DFT results

[r2SCAN+rVV10] ZnEt2 adsorbed on hydroxylated α-Al2O3(1-102), with 4.1 terminal OH and 4.1 bridging OH per nm², coverage 0.82 per nm², intact: min. d(Zn–O), adsorbate Zn to surface O = 2.12 Å, min. d(C–Al), adsorbate C to surface Al = 2.11 Å, largest change in d(Zn–C) from the free to the adsorbed molecule = 0.291 Å, largest change in d(C–H) from the free to the adsorbed molecule = 0.013 Å
[optB88-vdW//rev-vdW-DF2] AlH2(N(CH3)3) adsorption on Al-terminated NiAl(100) (remark: the same calculation in rev-vdW-DF2 missed its lab check): E_form using solid Al and CH4, NH3 and H2 gases as references = 0.25 eV
[rev-vdW-DF2 with HSE06 band edges] Si2CN4 in Aea2, Ir on C's site, with the pure elements as reservoirs (remark: not converged with the cell's size; not checked against measurements): formation energy with the Fermi level at midgap = 4.43 eV, favored charge state for the Fermi level at the gap center = -1 e
[rev-vdW-DF2] H transfer to the surface (Si3H8* → SiH3SiH2SiH2* + H*) on the Si-terminated Mo3Si(110) slab with a preadsorbed I layer of 5.9 atoms nm⁻², 1.35 nm² cell (remark: not checked against measurements; it may split as it lands): ΔE_rxn (species adsorbed separately) = 0.38 eV
[HSE06] wurtzite ZnO co-doped with Na (16.7% of cation sites) and Y (16.7% of cation sites), stress-free, one quasi-random Zn32Na8Y8O48 cell (remark: not checked against measurements; functionals disagree widely): thickness-mode electromechanical coupling coefficient kt² = 28.3 %
[TASK on r2SCAN geometries] 4H-SiC (P63mc) with S on 2.78% of the Si sites (1.3×10²¹ cm⁻³), periodic array of neutral dopants, site beside 4 C (hexagonal), at the undoped r2SCAN lattice, site symmetry m, no spin-orbit coupling (remark: not checked against measurements; another form is close in energy, and other methods may prefer it; the conduction band edge is ill-defined): shift of the lowest split CBM level upon doping = -1.568 eV, spectral weight of the lowest level of the split conduction band edge = 10 %, doping-induced shift of the second-lowest level of the split conduction band edge = -0.038 eV, spectral weight of the second-lowest level of the split conduction band edge = 29 %, dopant-induced energy shift of the third-lowest level arising from conduction-band-edge splitting = 0.034 eV, spectral weight of the third-lowest level into which the conduction band edge splits = 38 %
[r2SCAN] zinc-blende InP in F-43m, Cd on In's site next to P on In's site, charge -1, C1 symmetry, atom: the defect's P, with 3 P as neighbours: Einstein frequency along the stiffest axis (all other atoms fixed) = 326 1/cm, Einstein-oscillator wavenumber ν̃_E for one atom vibrating along its second-stiffest axis in an otherwise rigid lattice = 310 1/cm, single-atom vibrational frequency in the softest direction with all other atoms frozen = 226 1/cm
[DD-PBE0 + transition-state theory with r2SCAN prefactors] V_O defect in amorphous Ga-Zn oxide, Ga/Zn = 1/1, 162-atom sample no. 4 (remark: a learned potential made the glass; not checked against measurements; corrected for the glass's own relaxation): log10 of the diffusion pre-exponential factor D0 in cm²/s, charge state +2, 100 to 400 °C = -1.9
[ωB97M-V//ωB97X-D3(BJ)] Mo(OH)2F4 + H2O → Mo(OH)3F3 + HF (gas-phase protonolysis) (remark: this method missed its lab check on activation energies): enthalpy of the singlet transition state relative to the separated reactants at 298 K = 42.5 kJ/mol
[HSE06] diamond cubic Si in Fd-3m, Tc on Si's site, net spin 1 μB at charge 0 and 0 μB at charge -1 (remark: such energies were too low in their lab check): vertical photoluminescence energy for electron capture at charge 0 = 0.60 eV, vertical optical ionization energy, electron to the conduction band, initial charge state -1 = 0.73 eV, vertical photoluminescence energy for hole capture at charge -1 = 0.41 eV, vertical absorption energy for exciting a valence band electron to the defect at charge 0 = 0.54 eV
[PBEsol on HSE06 geometries] diamond (carbon), V_{C}–N_{C} center, charge 0, spin 1/2, about Cs symmetry, nucleus: C with 3 C at 1.49 to 1.51 Å, 2.68 Å from the atom with the most spin (remark: may be spin-contaminated): isotropic ¹³C hyperfine coupling constant = -80.0 MHz, b(¹³C) (where A∥ = a + 2b) = -27.0 MHz, N↑ − N↓ in the atom's Voronoi cell = -0.253 electrons
[RPBE//rev-vdW-DF2] reaction Ti(N(CH3)2)2Cl2* → Ti(N(CH3)2)Cl2* + N(CH3)2* on Al-terminated γ-TiAl(110) precovered with 3.7 CH3CH(CH2)CH3 per nm², 1.37 nm² cell (remark: the surface itself rearranges; the layer rearranges into a higher form than its reference, and a lower one may exist; may include a further rebuilding of the surface; it binds differently on the clean surface): difference in gas-referenced transition-state energy between the covered and clean surfaces (covered − clean) = 4.90 eV